Simulation summary

formula  symmetry  method  result
Y2CuGe4O12  P-1  HSE06  theoretical least direct gap 4.61 eV
La₆BO₆N₃  Cmcm  HSE06  theoretical least direct gap 2.02 eV; theoretical band gap with spin-orbit coupling 2.02 eV